Computed values

At the DFT (r2SCAN) level, the (10-10) RaAl2O4 surface in P6_322 shows a surface energy of 1.34 J/m2.
According to DFT (r2SCAN), Co4MnS8 in C2/m has a net moment of 0.25 μB/atom.
According to DFT (r2SCAN), LiSc2Ir in Fm-3m has a net moment of 0.00 μB/atom.
According to r2SCAN+rVV10, the (010) surface of Dy4MgS7 in Cm has a surface energy of 1.24 J/m2.